crystal & symmetry & case & functional & remark & result \\
\hline
(101) surface of α-cristobalite SiO2 bearing 2.4 trimethylsiloxy and 2.4 OH groups per square nanometer & - & N atom (in a molecule with no bond to the surface; bonded to 2 C and Zr; one of 3 alike) of intact adsorbed ZrCp(NMe2)3, θ = 0.61 nm⁻² & HSE06 ΔSCF on r2SCAN+rVV10 geometries & not checked against measurements; one of several forms of this termination & N 1s core-level shift (CLS) vs. gas-phase CpZr(NMe2)3 N bonded to 2 C and Zr, mean of 3 alike atoms -0.74 eV \\
bare m-ZrO2(-111) surface & - & N atom (bonded to N and O) of intact adsorbed N2O, θ = 0.75 nm⁻² & r2SCAN ΔSCF on r2SCAN+rVV10 geometries & not checked against measurements; less sure, as electrons probably drifted into a level that the hole pulls down & core-level N 1s binding-energy shift (relative to N bonded to N and O in gaseous N2O) -1.34 eV; final-state (screening) part of the N 1s shift (relative to N bonded to N and O in gaseous N2O) -2.03 eV \\
wurtzite AlN & P63mc & Y on Al's site next to interstitial H, charge -1, atom: N with 3 Al at 1.82 to 1.88 Å and 1 Y at 2.18 Å, 2.2 Å from the defect & r2SCAN ΔSCF & such values missed their lab check & ΔEB(N 1s) relative to the perfect crystal -1.36 eV; N 1s BE shift due to initial-state effects, relative to the perfect lattice -1.23 eV; final-state term of the N 1s CLS (referenced to the defect-free bulk) -0.13 eV \\
hydroxylated monoclinic (-111) HfO2 with surface densities of 2.3 × 10¹⁴ cm⁻² terminal OH, 2.3 × 10¹⁴ cm⁻² bridging OH and 2.3 × 10¹⁴ cm⁻² H2O & - & N atom (bonded to 2 C and Hf; one of 3 alike) of intact adsorbed Hf(NEtMe)4, θ = 0.76 nm⁻² & r2SCAN ΔSCF on r2SCAN+rVV10 geometries & not checked against measurements; at best metastable, as a reacted form is lower; a bond of the surface opens & EB(N 1s) − EB(N 1s of N bonded to 2 C and one Hf in gaseous TEMAH) -0.62 eV; initial-state contribution to the N 1s core-level shift relative to N bonded to 2 C and Hf in gas-phase Hf(NEtMe)4 0.18 eV; final-state contribution to the N 1s core-level shift relative to N bonded to 2 C and Hf in gas-phase Hf(NEtMe)4 -0.80 eV \\